Simulation summary

K2CrCl5·H2O (Pnma)
functional: r2SCAN+U
magnitude of the Cr quadrupole coupling constant: 4.40 MHz
highest ν_NQR(Cr): 2.45 MHz
principal component of the electric field gradient at the oxygen site: -15.0 ×10²¹ V/m²
oxygen electric field gradient (EFG) asymmetry parameter: 0.55
magnitude of the O quadrupole coupling constant: 9.26 MHz
highest ν_NQR(O): 2.64 MHz

C10H8CaF4O6 (C2/c)
functional: r2SCAN+SOC
r2SCAN-calculated gap including spin-orbit effects: 3.58 eV

CuTi2Ge2 (C2/m)
functional: r²SCAN
Im ε_inter at ħω = 3 eV: 15
Im ε_inter at ħω = 5 eV: 12

K6H5Cl (C2/m)
functional: r²SCAN
minimum potassium–hydrogen bond distance d_min: 2.75 Å
minimum potassium–chlorine bond distance d_min: 3.03 Å

MoGaSr2O6 (P21/c)
functional: r2SCAN+U
average Sr Bader charge: 1.63 e
average Ga Bader charge: 2.04 e
average Mo Bader charge: 2.63 e
average O Bader charge: -1.32 e

InSc6As2Te3 (C2/m)
functional: r²SCAN
occupation n_5p per Te atom: 4.7
DOS-weighted average of E − E_F over occupied Te 5p states: -4.01 eV

CdCaK2As2 (P-4m2)
functional: HSE06
calculated E_g: 1.38 eV

Cs2RbKI4 (P2/m)
functional: r2SCAN+rVV10
effective mass of holes in the b direction: 2.5 m₀
effective hole mass along a direction tilted 6° from the normal to the b–c plane: 2.5 m₀
hole effective mass at 6 degrees from the crystallographic c direction: 2.6 m₀

Mg6Y5La (Cmmm)
functional: r²SCAN
occupation n_5d per La atom: 3.0
DOS-weighted average of E − E_F over occupied La 5d states: -1.11 eV
occupation n_4f per La atom: 0.1
DOS-weighted average of E − E_F over occupied La 4f states: -0.56 eV
occupation n_4d per Y atom: 2.4
DOS-weighted average of E − E_F over occupied Y 4d states: -1.04 eV

YTiSbO6 (P312)
functional: r²SCAN
average Y Bader charge: 2.36 e
average Ti Bader charge: 2.36 e
average Sb Bader charge: 3.08 e
average O Bader charge: -1.30 e

In2PoS2 (I41md)
functional: r2SCAN shifted to the HSE06 gap+SOC
calculated excess of the optical onset over the energy gap: 0.06 eV
optical absorption edge at 10 μm⁻¹ (direct transitions only): 2.61 eV
direct optical absorption coefficient α at λ = 589 nm: 3.2 per μm
η_max of an ideal 0.5 μm thick solar cell (direct transitions only): 25.0 %

Rh2Nb6Ti (C2/m)
functional: r²SCAN
L* value: 85
a*: 0.00
yellowness (b*): 7
chroma (C*_ab): 7

CuPtHf (Cmcm)
functional: r²SCAN
magnitude of the Cu quadrupole coupling constant: 34.1 MHz
highest ν_NQR(Cu): 17.1 MHz

RhV2Ti2 (I4/mmm)
functional: r²SCAN
Ti 3d PDOS at E_F (states/eV/Ti atom): 0.67
V 3d PDOS at E_F (states/eV/V atom): 1.05
Rh 4d PDOS at E_F (states/eV/Rh atom): 0.26

Zn8Co4Zr (I4/mmm)
functional: r²SCAN
resistivity × MFP, worst axis: 26.3 ×10⁻¹⁶ Ω m²
transport spin polarization P_t: 21 %

PdRh3Ba8 (R-3m)
functional: r2SCAN+rVV10
elastic constant C11: 32.9 GPa
elastic constant C12: 12.4 GPa
elastic constant C13: 8.9 GPa
elastic constant C33: 10.3 GPa
elastic constant C44: 5.8 GPa
elastic constant C14: 2.0 GPa